Computed values

RuCo2Ni2 in R-3m, no. 166, +1.6% (0001) biaxial strain, out-of-plane dimension fixed | HISS | density of states N(E) averaged over approximately E_F ± 0.2 eV 0.410 states/eV per atom | spin polarisation near the Fermi level -39.44 % | maximum site-projected spin moment 1.869 μ_B